## amorphous In-Ga-Zn oxide (In:Ga:Zn = 4:1:1), In atom (neighbours O at 2.12, 2.15, 2.18, 2.21 and 2.22 Å; H at 1.80 Å; nearest metal In at 3.00 Å; 1.8 Å from the defect) at an O vacancy with one H 4.0 Å away (charge -1; as H on metal; the missing O was bonded to 4 In; the metals nearest to the vacant site are In at 1.7 Å, In at 1.9 Å, In at 2.0 Å, Zn at 3.7 Å and Ga at 3.8 Å)
r2SCAN ΔSCF results
remark: not checked against measurements; a learned potential made the glass; metals trap two of the electrons, and in HSE06 such forms are almost never as stable as charge +1; without the cell's charged background, about 0.2 eV higher per unit of positive charge
In 3d BE shift vs. mean In BE of the defect-free film: -0.16 eV

## reaction Ru(CH2CHCHCH2)(PhEt)* → Ru(CH2CHCHCH2)* + PhEt* on Ru(0001) precovered with 0.6 PhEt per nm², 1.59 nm² cell, PhEt: ethylbenzene
r2SCAN+rVV10//rev-vdW-DF2 results
remark: the same calculation in rev-vdW-DF2 missed its lab check on clean surfaces' barriers; the clean surface was searched harder than the layer; the top lies below the separated reactants or products
coverage-induced shift of the transition-state energy from its clean-surface value, both relative to the gas phase: 0.21 eV

## reaction 1/2 [ScBr3]2(g) + 4 SiHCl3(g) → ScSi(s) + 3 SiBrCl3(g) + 1/2 H2(g) + 3 HCl(g)
CCSD(T) with measured sublimation enthalpies and rev-vdW-DF2's formation energy of the solid results
ΔH(298 K) of reaction: 3.76 eV

## bare monoclinic HfO2(001), surface Hf atom (bonded to 4 O, and to O of the adsorbate; 0.8 Å below the adsorbate-free surface's top heavy atom) beside reacted iPrOH (split into C3H7O (on Hf) and H (on O)), coverage 0.95 per nm²
r2SCAN ΔSCF on r2SCAN+rVV10 geometries results
remark: its lab check passed, but had no case like this; the surface is metastable, as it has a lower form; its calibration, in a metal, may not carry over; other products may be lower; less sure for a transition metal in a compound
EB(Hf 4f7/2) (adsorbate-free surface E_vac = 0, calibrated to one experimental line): 21.76 eV

## Zn5/Ta(110), lowest-energy 2D structure, lying flat
r2SCAN+rVV10 results
d_min(Zn-Zn) in the cluster: 2.64 Å
distance to the nearest surface Ta atom: 2.65 Å
sum of the Bader charges of the cluster atoms: -1.30 e
Hirshfeld-partitioned net spin moment on the supported cluster: 0.0 μB
energy to detach the cluster from the support with its shape held frozen (positive if bound): 9.48 eV

## first activated complex formed as H3PO4 splits the yttrium–oxygen bond of YF2(H2O)-OY(OH)2(H2O) (a cluster mimicking Y2O3) in aqueous solution, 3 further explicit waters, etchant at 1 mol/L, a path on which the metal first binds the new group; at this point: Y-O forms
B3LYP-D4/C-PCM results
Y-O bond distance (bond to the leaving group): 2.220 Å
magnitude of the imaginary wavenumber: 86 cm⁻¹
Y···O distance for the bond being formed: 3.212 Å
angle of the bond being formed to the leaving-group bond: 79 degrees

## hydroxylated α-Al2O3(0001), with 15.3 bridging OH per nm², ordered monolayer of the silanetriol C6H7F9O3Si (O-H* + R-Si(OH)3 → O-Si(OH)2R* + H2O, R = 1H,1H,2H,2H-perfluorohexyl)
optB88-vdW on rev-vdW-DF2 geometries results
remark: not checked against measurements; the silanes aren't cross-linked; a small difference, which magnifies errors
grafting energy per additional molecule between grafting densities of 2.56 and 3.41 nm⁻² (negative = favourable): -1.5 eV

## ordered Hf0.5Zr0.5O2 in Pc, (Ta_Hf + V_O) complex, polar orthorhombic phase, alternating Hf/Zr (001) layers, charge state 0, S = 1/2, O site coordinated by 2 Hf and 2 Zr (average distance 2.19 Å), approximately C1 symmetry
HSE06 results
total net spin on hafnium atoms: 0.03 electrons
total net spin on oxygen atoms: 0.24 electrons
total net spin on tantalum atoms: 0.61 electrons
total net spin on zirconium atoms: 0.12 electrons

## near-interface V_O, amorphous Al2O3 on 1L MoS2, at a depth of 1.5 Å in amorphous Al2O3 from interface 1
TASK results
remark: one site in one model; shallow levels aren't counted; includes a wider rearrangement of the stack; a lower structure may be missing
energetically favoured defect charge q throughout the energy gap of single-layer MoS2: 2 e

## amorphous InGaZnO_x (In/Ga/Zn molar ratio 2/1/2), O atom (bonded to 2 In and 1 Ga; 3.74 Å from the defect) at an O vacancy (charge +2; the missing O was bonded to 3 In and 1 Zn; nearest metals Zn at 2.0 Å, In at 2.2 Å, In at 2.6 Å, Zn at 2.8 Å and In at 3.2 Å)
r²SCAN results
remark: not checked against measurements; a learned potential made the glass; without the cell's charged background, about 0.2 eV higher per unit of positive charge; with the core hole its sign may differ
O 1s binding energy shift in the initial-state approximation, relative to the O mean in the pristine film: -0.16 eV
change in the atom's initial-state O 1s binding energy on introducing the defect: 0.01 eV

## amorphous InGaZnO_x (In/Ga/Zn molar ratio 1/1/2), O atom (of those within 4 Å) whose 1s level changes most at an O vacancy holding one H (charge -1; with two electrons trapped on metals)
LAK on r2SCAN geometries results
remark: such values missed their lab check; a learned potential made the glass; most sites may ionize in a larger cell; some sites include a lasting rearrangement of the glass; most sites are probably less stable than at charge +1
29-site mean of the magnitude of C_Q = eQV_zz/h for O-17: 3.32 MHz
min abs(C_Q) of ¹⁷O over 29 sites: 1.07 MHz
¹⁷O NMR quadrupolar coupling magnitude abs(C_Q), highest of 29 sites: 5.12 MHz
standard deviation (1σ) of the magnitude of the ¹⁷O quadrupolar coupling constant C_Q over 29 sites: 1.16 MHz
absolute value of C_Q(¹⁷O), averaged over the 3 sites with 1 Ga + 2 Zn coordination: 3.64 MHz
absolute value of C_Q(¹⁷O), averaged over the 3 sites with 1 Ga + 3 Zn coordination: 2.67 MHz

## Mg/W co-doped zinc-blende AlN (12.5% Mg and 4.17% W, as fractions of cation sites), zero stress, one Al40Mg6W2N48 special quasirandom structure (SQS)
GGA-PBEsol results
remark: not checked against measurements
total energy difference with respect to the wurtzite phase: 48.6 meV per formula unit